DFT results

rev-vdW-DF2 gives the (010) surface plane of WGeAs (C2/m) (9.8 Å thin film) (remark: doubtful: it includes the strain energy of another functional's geometry) an E_surf of 1.93 J/m^2. HISS gives the (110) surface plane of Ti3Cu2 (I4/mmm) (8.7 Å thin film) (remark: doubtful: it includes the strain energy of another functional's geometry) an E_surf of 1.92 J/m^2. DFT (PBEsol) predicts that the (100) surface plane of YRhBi2 (P4/nmm) (9.0 Å thin film) has an E_surf of 0.82 J/m^2. HSE12s gives the (001) surface plane of ordered Ta0.8Nb0.2C (I4/m) (4.4 Å thin film) (remark: doubtful: it includes the strain energy of another functional's geometry) an E_surf of 1.92 J/m^2.